Calculated properties

Crystal  Space group  Functional  Magnetic moment [μB per atom]
niobium oxide trifluoride  Cmcm  r2SCAN+rVV10  0.00
AlGe6VO16  Pmmm  r2SCAN+rVV10  0.00
RbLiLa2O4  R3m  r2SCAN meta-GGA  0.00
BaCu4Se3  R-3m  r2SCAN meta-GGA  0.00
InAsO4  Pnma  r2SCAN meta-GGA  0.00
PdPtCu  P3m1  r2SCAN meta-GGA  0.00
CaYSi2  Pmma  r2SCAN meta-GGA  0.00